Calculated properties

Calculations on Al₂Ga₂S₅Se (C2, #5) with r2SCAN yield a lowest optical-branch frequency at the BZ center (negative for an imaginary mode) of 84.61 cm^-1.